Calculated properties

r²SCAN predicts that B2 AlRh (space group Pm-3m) has a volume of 13 Å³/atom. PBEsol gives ordered CsI<sub>0.5</sub>Br<sub>0.5</sub> (space group P4/mmm) a volume of 42 Å³/atom. PBEsol predicts that Al<sub>2</sub>BN<sub>4</sub>Y (space group Pm) has a volume of 12 Å³/atom. AM05 gives AgH<sub>8</sub>Li<sub>3</sub>N<sub>4</sub> (space group I-4) (biaxial ε<sub>∥</sub> = +3%, (001) plane) a volume of 9 Å³/atom.